Computed values

tetragonal Co$_3$Fe$_2$Ni$_3$ (P$\bar{4}$m2)
functional: EAM (force field)
second-order elastic constant C$_{44}$: 107.3 GPa
VRH Poisson's ratio: 0.333
polycrystalline longitudinal sound velocity: 5.278 km s⁻¹
isotropic aggregate V$_S$: 2.644 km s⁻¹
elastic-constant Debye temperature T$_D$: 394.9 K

trigonal ordered PbAl$_{0.25}$Ga$_{0.75}$SiH (P3m1)
functional: MACE-MPA-0 (machine-learned potential)
remark: doubtful: it relaxed to a cell whose proportions differ from the given one's by over 8%
second-order elastic constant C$_{44}$: 21.44 GPa
VRH Poisson's ratio: 0.328
polycrystalline longitudinal sound velocity: 3.250 km s⁻¹
isotropic aggregate V$_S$: 1.645 km s⁻¹
elastic-constant Debye temperature T$_D$: 203.5 K

InScO3 (R3c)
functional: SevenNet-0 (machine-learned potential)
second-order elastic constant C$_{44}$: 60.54 GPa
VRH Poisson's ratio: 0.332
polycrystalline longitudinal sound velocity: 6.608 km s⁻¹
isotropic aggregate V$_S$: 3.316 km s⁻¹
elastic-constant Debye temperature T$_D$: 475.3 K

HgCd3S2Se2 (P3m1)
functional: Stillinger-Weber (force field)
second-order elastic constant C$_{44}$: 28.70 GPa
VRH Poisson's ratio: 0.270
polycrystalline longitudinal sound velocity: 4.092 km s⁻¹
isotropic aggregate V$_S$: 2.295 km s⁻¹
elastic-constant Debye temperature T$_D$: 255.7 K

HgMgSeTe (R3m)
functional: PET-MAD-S 1.6+D3(BJ) (machine-learned potential)
second-order elastic constant C$_{44}$: 13.70 GPa
VRH Poisson's ratio: 0.351
polycrystalline longitudinal sound velocity: 3.263 km s⁻¹
isotropic aggregate V$_S$: 1.562 km s⁻¹
elastic-constant Debye temperature T$_D$: 167.3 K

rock-salt CNb
functional: PBEsol
second-order elastic constant C$_{44}$: 174.6 GPa
experimental value: C44 = 150 GPa (rock salt, single crystal)

cubic Fe$_3$Sn (Pm$\bar{3}$m), using the Fe$_3$Ga cell parameters
functional: PBEsol
second-order elastic constant C$_{44}$: 159.6 GPa
maximum site-projected spin moment: 2.059 μ_B
VRH Poisson's ratio: 0.349
polycrystalline longitudinal sound velocity: 6.532 km s⁻¹
isotropic aggregate V$_S$: 3.142 km s⁻¹
elastic-constant Debye temperature T$_D$: 461.4 K
experimental value: unstrained Fe3Sn (D0_19, P63/mmc): ordered moment = 2.27 μB (for Fe, 77 K)

B2 RuZr (Pm$\bar{3}$m)
functional: PBE
second-order elastic constant C$_{44}$: 63.75 GPa
direction-averaged Drude plasma frequency: 4.690 eV
⟨ρλ⟩ (orientational average): 17.04 10⁻¹⁶ Ω m²
VRH Poisson's ratio: 0.309
polycrystalline longitudinal sound velocity: 5.635 km s⁻¹
isotropic aggregate V$_S$: 2.961 km s⁻¹

trigonal ordered InP$_{0.25}$As$_{0.25}$Sb$_{0.5}$ (P3m1)
functional: PET-MAD-S 1.6 (machine-learned potential)
second-order elastic constant C$_{44}$: 20.34 GPa
VRH Poisson's ratio: 0.296
theoretical Vickers hardness (H$_v$, empirical model): 3.599 GPa
polycrystalline longitudinal sound velocity: 3.889 km s⁻¹
isotropic aggregate V$_S$: 2.093 km s⁻¹
elastic-constant Debye temperature T$_D$: 221.8 K

rhombohedral ordered Na$_{0.5}$Li$_{0.5}$TaO$_3$ (R32)
functional: MACE-MPA-0 (machine-learned potential)
second-order elastic constant C$_{44}$: 80.19 GPa
VRH Poisson's ratio: 0.246
polycrystalline longitudinal sound velocity: 6.049 km s⁻¹
isotropic aggregate V$_S$: 3.510 km s⁻¹
elastic-constant Debye temperature T$_D$: 511.8 K

trigonal BeSeTeZn (P3m1)
functional: WC
remark: doubtful
second-order elastic constant C$_{44}$: 24.17 GPa
VRH Poisson's ratio: 0.308
polycrystalline longitudinal sound velocity: 4.486 km s⁻¹
isotropic aggregate V$_S$: 2.363 km s⁻¹
elastic-constant Debye temperature T$_D$: 277.8 K

tetragonal Ge$_2$Si$_2$TaW (P4mm)
functional: MACE-MPA-0 (machine-learned potential)
second-order elastic constant C$_{44}$: 120.3 GPa
VRH Poisson's ratio: 0.217
polycrystalline longitudinal sound velocity: 5.665 km s⁻¹
isotropic aggregate V$_S$: 3.406 km s⁻¹
elastic-constant Debye temperature T$_D$: 456.3 K

tetragonal As$_2$Ga$_2$InP (I$\bar{4}$m2)
functional: PET-OMat-S (machine-learned potential)
second-order elastic constant C$_{44}$: 43.47 GPa

trigonal Al$_5$As$_3$GaN$_3$ (P3m1), using the GaAl$_5$N$_3$P$_3$ cell parameters
functional: MACE-MPA-0 (machine-learned potential)
second-order elastic constant C$_{44}$: 38.88 GPa
VRH Poisson's ratio: 0.389
polycrystalline longitudinal sound velocity: 6.580 km s⁻¹
isotropic aggregate V$_S$: 2.802 km s⁻¹
elastic-constant Debye temperature T$_D$: 381.0 K

rhombohedral Co$_3$GeIrSi$_3$ (R3)
functional: PBE
remark: doubtful
second-order elastic constant C$_{44}$: 87.55 GPa
VRH Poisson's ratio: 0.315
polycrystalline longitudinal sound velocity: 5.990 km s⁻¹
isotropic aggregate V$_S$: 3.112 km s⁻¹
elastic-constant Debye temperature T$_D$: 453.1 K

rhombohedral FePd (R$\bar{3}$m)
functional: EAM (force field)
remark: not the ground state
second-order elastic constant C$_{44}$: 44.89 GPa
Γ-point frequency of the computational cell's topmost phonon branch: 251.1 cm-1
VRH Poisson's ratio: 0.352
polycrystalline longitudinal sound velocity: 4.742 km s⁻¹
isotropic aggregate V$_S$: 2.263 km s⁻¹
elastic-constant Debye temperature T$_D$: 318.9 K

tetragonal HgSeTe$_2$Zn$_2$ (I$\bar{4}$m2), using the Cd$_2$HgSeTe$_2$ cell parameters
functional: PBEsol
second-order elastic constant C$_{44}$: 22.34 GPa
VRH Poisson's ratio: 0.200
polycrystalline longitudinal sound velocity: 2.915 km s⁻¹
isotropic aggregate V$_S$: 1.786 km s⁻¹
elastic-constant Debye temperature T$_D$: 184.3 K

trigonal C$_5$NTi$_6$ (P$\bar{3}$m1)
functional: SevenNet-0 (machine-learned potential)
second-order elastic constant C$_{44}$: 174.0 GPa
VRH Poisson's ratio: 0.266
polycrystalline longitudinal sound velocity: 9.832 km s⁻¹
isotropic aggregate V$_S$: 5.553 km s⁻¹
elastic-constant Debye temperature T$_D$: 850.8 K

rhombohedral ordered ZnS$_{0.4}$Se$_{0.2}$Te$_{0.4}$ (R3m)
functional: MACE-MPA-0 (machine-learned potential)
second-order elastic constant C$_{44}$: 18.83 GPa
VRH Poisson's ratio: 0.304
polycrystalline longitudinal sound velocity: 3.993 km s⁻¹
isotropic aggregate V$_S$: 2.117 km s⁻¹
elastic-constant Debye temperature T$_D$: 241.9 K

rhombohedral MgMn$_2$Ni$_4$Si (R$\bar{3}$m)
functional: SevenNet-l3i5 (machine-learned potential)
second-order elastic constant C$_{44}$: 33.74 GPa

rhombohedral CrF$_{12}$PtRb$_4$ (R$\bar{3}$m)
functional: PET-OMat-S (machine-learned potential)
second-order elastic constant C$_{44}$: 6.04 GPa

rhombohedral AlLa$_2$LuO$_6$ (R$\bar{3}$)
functional: SevenNet-0+D3(BJ) (machine-learned potential)
second-order elastic constant C$_{44}$: 46.80 GPa

trigonal Co$_6$Pb$_3$Si$_3$Ti (P3m1)
functional: PET-OMat-S (machine-learned potential)
second-order elastic constant C$_{44}$: 35.42 GPa
VRH Poisson's ratio: 0.377
polycrystalline longitudinal sound velocity: 4.478 km s⁻¹
isotropic aggregate V$_S$: 1.988 km s⁻¹
elastic-constant Debye temperature T$_D$: 272.4 K

rhombohedral ordered Cd$_{0.25}$Zn$_{0.75}$S$_{0.75}$Se$_{0.25}$ (R3m)
functional: SevenNet-0 (machine-learned potential)
second-order elastic constant C$_{44}$: 20.58 GPa
VRH Poisson's ratio: 0.334
polycrystalline longitudinal sound velocity: 4.575 km s⁻¹
isotropic aggregate V$_S$: 2.283 km s⁻¹
elastic-constant Debye temperature T$_D$: 270.3 K